Simulation summary

According to r2SCAN+rVV10 with HSE06 band edges, Pbam Pb3O4(100) on I-42d SiO2(001) has a valence-band edge of Pb₃O₄ above that of SiO₂ of 2.27 eV and a conduction-band edge of Pb₃O₄ above that of SiO₂ of -3.82 eV.
According to r2SCAN with HSE06 band edges, PtSn2 on 6H-SiC(000-1) (remark: this method failed its lab check) has an n-type Schottky barrier of 1.27 eV and a p-type Schottky barrier of 1.64 eV.
According to r2SCAN+rVV10, the Ir₂Si(010)/Pd₃B(001) interface has a work of separation (WoS) of 3.75 J/m^2, a minimum distance across the interface d_min of 2.04 Å and an interfacial contact potential of 0.23 eV.
According to r2SCAN+rVV10, the WP₂(111)/AlAs(110) interface has a minimum distance across the interface d_min of 2.47 Å and an interface dipole potential step ΔV of -0.16 eV.
According to r2SCAN+rVV10 with HSE06 band edges, F-43m CdSe(110) on P-4m2 InGaAs2(100) [zincblende (110)] (remark: not checked against measurements) has a valence-band edge of CdSe above that of InGaAs₂ of -0.95 eV and a conduction-band edge of CdSe above that of InGaAs₂ of -0.12 eV.
At the r2SCAN+rVV10 level, Fm-3m ThGe(100) on P-3m1 CaMg2Sb2(10-11) (remark: this method failed a lab check: work of separation) shows a work of separation (WoS) of 0.80 J/m^2.
At the r2SCAN+rVV10 with HSE06 band edges level, Cmcm ZrSi2(001) on Ia-3 Y2O3(110) (remark: this method failed a lab check: a barrier's change between two metals on one substrate) shows an n-type Schottky barrier of 1.60 eV and a p-type Schottky barrier of 4.08 eV.
According to r2SCAN+rVV10, TiAl(101)/MgO(001) (rock salt structure) has an interfacial separation of 2.44 Å.